Calculations on Sr2FeGaAsO3 (space group P4/nmm) with GGA-PBEsol yield a bulk modulus of 101 GPa.
With GGA-PBEsol, we obtain for the (10-17) surface plane of MgScV₂MoN₅ (space group P6₃mc) a surface energy of 1.92 J/m².